When the band of the wag of NH2 bonded to Si (one mode per cell) at the reacting site after the step NH3(g) → NH2* + H* (at the two atoms of one dimer (bare Si and bare Si)) on clean Si(001)-(2×1) surface (slab model with a cell area of 2.4 nm²) is calculated with DFT-PBEsol (remark: not checked against measurements; the product may have lower forms; rough, from few k-points), the absolute IR intensity A per cell (E ∥ surface, both directions summed) is 110 km/mol.
When the band of the wag of OH2 bonded to Al (the lower in wavenumber of 2 such; one mode per cell) on OH/H2O-terminated AlN(0001) (3:1 ratio, all surface Al atoms capped) (slab model with a cell area of 1.0 nm²) is calculated with DFT-PBEsol (remark: not checked against measurements; the slab has an unscreened polarization field; rough, from few k-points), the absolute IR intensity A per cell (E ∥ surface, both directions summed) is 240 km/mol.